## Li4OBrI (I4mm, no. 107)
HSE06 results
theoretical band gap: 5.36 eV

## AuPt (P-6m2, no. 187)
HSE06 results
theoretical band gap: 0.00 eV
experimental value: Au0.5Pt0.5 (alloy): band gap = 0 eV (metallic, no gap)

## NaAgGa2Te4 (I-4, no. 82), (001) in-plane biaxial strain of -2.25%
GLLB-SC results
theoretical band gap: 1.61 eV

## Bi2S3 (bismuth trisulfide) (P2_1/m, no. 11)
CAM-B3LYP results
theoretical band gap: 4.25 eV
experimental value: Bi2S3 (orthorhombic, Pnma): band gap = 1.25 eV

## BaSrMg2 (P4/mmm, no. 123)
HSEsol results
theoretical band gap: 0.00 eV

## Li2MgI4 (C2/m)
LC-ωPBE results
theoretical band gap: 9.02 eV

## Zr3TiN2 (Amm2, no. 38)
HSE06 results
theoretical band gap: 0.00 eV

## InAl2P2Sb (P3m1), +1.2% biaxial strain in the (0001) plane
HSE06 results
theoretical band gap: 0.35 eV